According to ωB97M-V//ωB97X-D3(BJ), the gas-phase ligand exchange Ir(C2H4)2Cp + AlCl3 → Ir(C2H4)2Cl + AlCpCl2 (remark: not checked against measurements; a lower saddle may exist) has a TS enthalpy at 298 K relative to separated reactants (singlet pathway, step 1 of 2) of 16.2 kJ/mol. According to HSE06 ΔSCF on r²SCAN+rVV10 geometries, a C atom (bonded to 3 H and Al; one of 2 alike) of intact adsorbed AlMe3 on amorphous Al2O3 with 7.2 F per nm² (coverage 0.90 per nm²) (remark: its lab check passed, but had no case like this; one small patch, and a learned potential made the glass; the surface is metastable, as it has a lower form; partly dissociated, with a bond stretched by over 18%; at best metastable, as a reacted form is lower; a bond of the surface opens) has a binding energy E_b of the carbon 1s level with respect to the vacuum level of the surface without adsorbates (calibrated to one measured line) of 289.83 eV. At the PBEsol + Landauer transport level, S substituting for Cu at the (101)[010] symmetric tilt grain boundary in θ-CuAl2 (4.34 solute atoms per nm²) (remark: the same calculation in r2SCAN missed its lab check on pure metals' clean boundaries; a lower structure of the clean boundary exists; the solute changed the boundary's structure; may not be converged) shows a ΔRA relative to the clean boundary of 0.787 fΩ m², an areal resistance of 1.42 fΩ m², a mean electron reflectance of 59.0 % and a Landauer conductance per unit cross-sectional area of 0.4145 ×10¹⁵ S/m². At the HSE06 on r²SCAN geometries level, an In atom (bonded to 5 O; 2.44 Å from the defect) at an O vacancy (charge +2; the missing O was bonded to 1 In and 2 Ga; nearest metals Ga at 2.0 Å, In at 2.4 Å, Ga at 2.6 Å, Zn at 2.6 Å and In at 3.2 Å) in a-InGaZnO (In:Ga:Zn = 1:2:1) (remark: such values missed their lab check, which had only other elements; a learned potential made the glass; includes a lasting rearrangement of the glass) shows a QCC C_Q for In-115 of -265 MHz. At the ωB97X-D3(BJ) level, gaseous InH2Et⁻ (doublet, anion of: ethyldihydridoindium) shows a zero-point energy of 2.014 eV. According to r2SCAN, a V_Ga-B_Ga pair in wurtzite gallium mononitride (N↑ − N↓ equivalent to 1 μB at q = +2 and 0 μB at q = +1, higher-lying local minimum at q = +1) (remark: the same atoms are lower as another defect; the spin is unsure; may be a broken-symmetry spin state; one charge would lose its carrier to a band; from an extrapolated curve; such values missed their lab check) has an energy released on relaxing charge state +2 from the equilibrium geometry of charge state +1 to its own of 0.48 eV and a Huang–Rhys factor for lattice relaxation after the charge-state change +1 → +2, evaluated in charge state +2 of 12. At the LDA level, antipolar orthorhombic (Pbca) ZrO2 with Ca on 3.12% of the cation sites and compensating vacancies on 1.56% of the O sites (clamped to the polar phase's (001) plane at -2% biaxial strain, in its own lowest orientation, one quasi-random Zr31CaO63 cell) (remark: not checked against measurements) shows a film energy relative to the polar orthorhombic phase (Pca2_1) film of -42.4 meV per formula unit. At the optB88-vdW//rev-vdW-DF2 level, the reaction C2H4* → 2 CH2* on Si-terminated ZrSi2(021) (axes c < a < b) (remark: the same calculation in rev-vdW-DF2 missed its lab check) shows an activation energy from the adsorbed reactant of 0.70 eV and a transition-state energy relative to the gas-phase reactant of -0.48 eV. According to LAK, La on Mo's site in a stack of amorphous Al2O3 between Mo(110) electrodes (0.8 angstrom from the electrode's outer atomic plane at interface no. 1, bonding partners 3 Al and 10 Mo, 8.9×10¹³ per square centimetre) (remark: one site in one model; unstable Bader basins) has a Bader effective charge of the La atom (negative = electrons gained) of 0.95 e. At the r²SCAN+rVV10 level, the reaction C4H12NSi* + H2 → C4H13NSi + H* at a full inhibitor layer of bis(dimethylamino)dimethylsilane (bound by SiMe2(NMe2)2 + H* → SiC4H12N* + C2H7N; 1.7 per nm²) on amorphous HfO2 with 6.7 OH per nm² (1.19 nm² cell) (remark: this method missed its lab check on layers' densities and losses; from a constrained structure, not a true saddle; one patch of a glass that a learned potential made) shows a transition-state energy relative to the adsorbed state of 2.68 eV and a saddle-point energy relative to the isolated reactants of 2.63 eV. According to r²SCAN ΔSCF on r²SCAN+rVV10 geometries, a surface Ru atom (bonded to O and 9 Ru, and to 2 C of the adsorbate; 0.9 Å below the adsorbate-free surface's top heavy atom; one of 3 alike) beside intact adsorbed benzene on 0.25 ML O(hcp)/Ru(0001)-(2×2) (at a coverage of 0.99/nm²) (remark: its lab check passed, but had no case like this) has a Ru 3d5/2 binding energy (referenced to the Fermi level, calibrated to one measured line) of 280.07 eV, a Ru 3d5/2 binding energy shift relative to the substrate peak of 0.07 eV, an initial-state part of BE(Ru 3d5/2) − BE(substrate Ru 3d5/2) of 0.05 eV and a core-hole screening contribution to the Ru 3d5/2 BE shift relative to the substrate signal of 0.02 eV. At the ωB97M-V//ωB97X-D3(BJ) level, gaseous SiClI2 (name: chlorodiiodosilyl radical) shows an adiabatic ionization energy (AIE) of 7.36 eV.